crystal & symmetry & case & functional & remark & result & expt. \\
\hline
B impurity in strained Si(001) under As (ε = +2.5%, Δμ_As = −0.37 eV) & - & - & VASP (PBE) & - & clearing potential -0.829 eV; mean surface stress 1.73 N/m; distance to a phase boundary 0.43 eV; segregation energy -0.0298 eV & - \\
SrLaNi2N2 & P-4m2 & - & r2SCAN & - & magnetic moment 0.17 μB per atom & - \\
AcTe & Pm-3m & - & r²SCAN+rVV10 & - & density 8.78 g/cm³; energy above competing phases 100 meV/atom; cohesive energy 4.84 eV/atom; states at Fermi level 0.41 per eV per atom & - \\
NbVO2F6 & Amm2 & - & HSE06 & - & calculated band gap 3.91 eV & - \\
YAl & Pm-3m & - & r²SCAN+rVV10 & - & magnetic moment 0.00 μB per atom & - \\
(0001)-oriented PtPo2 surface & P-3m1 & - & r²SCAN+rVV10 & - & work function 4.21 eV & - \\
iridium monosilicide (IrSi) & Cmcm & - & PBE & - & density 13.29 g/cm³; cohesive energy 6.15 eV/atom; states at Fermi level 0.45 per eV per atom & IrSi (Pnma): density = 13.1 g/cm³ \\
KAgThCl6 & P-6 & - & r²SCAN+rVV10 & - & magnetic moment 0.00 μB per atom & - \\
Li2PbO3 & C2/m & - & r²SCAN+rVV10 & - & density 6.98 g/cm³; energy above competing phases 9 meV/atom; cohesive energy 4.10 eV/atom & - \\
yttrium(III) fluoride (YF3) & P-3c1 & - & r2SCAN & - & density 5.28 g/cm³; energy above competing phases 27 meV/atom; cohesive energy 6.15 eV/atom & YF3 (Pnma): cohesive energy = 6.14 eV per atom (heats of formation); YF3 (orthorhombic, Pnma): density = 5 g/cm³ \\
Y2PtGa & Amm2 & - & r2SCAN & - & magnetic moment 0.00 μB per atom & - \\
BaSc2Se4 & Pnma & - & r²SCAN+rVV10 & - & magnetic moment 0.00 μB per atom & - \\
Ta2O3F4 & Cmcm & - & HSE06 & - & calculated least direct gap 4.65 eV & - \\
GaSb, doped with 10^19.1 cm⁻³ Ge, grown at 520 °C with anion share 0 and 10^−3 bar of hydrogen, annealed at 350 °C & - & - & VASP (PBEsol with hybrid band edges) & in holes, at the solubility limit & log10 of the doping limit per cm³ 20.16 & - \\
CsPt5GaP2 & P4/mmm & - & r²SCAN+rVV10 & - & volume 18.9 Å³ per atom & - \\
hcp hafnium metal & - & - & r2SCAN & - & density 13.26 g/cm³; energy above competing phases 0 meV/atom; cohesive energy 6.36 eV/atom; states at Fermi level 0.62 per eV per atom & density = 13.28 g/cm³ (298 K, from structural data), cohesive energy = 6.44 eV per atom (0 K) \\
chalcopyrite BeCN2 & I-42d & - & r2SCAN & - & shear modulus 308 GPa; Young's modulus 706 GPa & - \\
cubic lanthanum oxide fluoride & F-43m & - & r2SCAN & - & energy above competing phases 49 meV/atom & - \\
BaY2BeO5 & I4/mcm & (001) surface, another cut & r2SCAN & may be polar & surface energy 3.22 J/m² & - \\
K2Na5O2Cl3 & I4/mmm & - & r2SCAN & - & formation energy -1.75 eV per atom & - \\
CaP2O4F4 & C2/c & - & r2SCAN & - & magnetic moment 0.00 μB per atom & - \\
CsPd4Al2Te2 & I4/mmm & - & r²SCAN+rVV10 & - & density 7.18 g/cm³; energy above competing phases 23 meV/atom; cohesive energy 4.27 eV/atom; states at Fermi level 0.50 per eV per atom & - \\
BaAs4O7 & P6/mmm & - & optB86b-vdW & - & density 4.75 g/cm³; energy above competing phases 295 meV/atom & - \\
Cu2SnO3 & C2/m & - & r2SCAN & - & volume 12.9 Å³ per atom & - \\
(331)-oriented ThNH surface & F-43m & - & r²SCAN+rVV10 & may be polar & surface energy 1.57 J/m² & - \\
MoTe2 doped to 10^20.35 cm⁻³ with niobium, grown at 800 °C in 10^−4 bar of hydrogen with the anion chemical potential a fraction 0.6 of the way from the anion-poor to the anion-rich limit, and subsequently annealed at 675 °C & - & - & HSE06 with charged-cell correction & - & acceptor level 0.108 eV & - \\
alpha-quartz silicon(IV) oxide & P3121 & - & r2SCAN & - & formation energy -3.02 eV per atom & formation enthalpy = -217 kcal/mol, or -3.137 eV/atom (α-quartz, 298 K) \\
GaSb, doped with 10^20.37 cm⁻³ Be, grown at 400 °C with anion share 1 and 10^−1 bar of hydrogen, annealed at 400 °C & - & - & VASP (PBEsol) & - & log10 of the holes per cm³ 20.37; acceptor level 0.0100 eV; supersaturation 0.0434 eV & - \\
rock-salt europium sulphide & - & - & r2SCAN & - & largest atomic moment 6.79 μB; magnetisation 1.61 T; size of the spin polarisation at Fermi level 87 %; lead of parallel spins over the best other order 27 meV per magnetic atom & saturation magnetisation = 1.49 T \\
YTeBr & Pmmn & - & rev-vdW-DF2 & - & volume 34.4 Å³ per atom & - \\
BaTh3Ag2Ge4 & R-3m & - & r2SCAN & - & formation energy -0.69 eV per atom & - \\
CsCl-type RhIn & Pm-3m & - & r²SCAN+rVV10 & - & density 11.12 g/cm³; energy above competing phases -55 meV/atom; cohesive energy 4.77 eV/atom; states at Fermi level 0.63 per eV per atom & - \\